MgCd5Se6 [P3m1] / HSE06@PBE / theoretical E_gap 1.65 eV
CsMgBr3 [P63/mmc], on the lattice of CsCdBr3 / PBE+D3 / theoretical E_gap 3.99 eV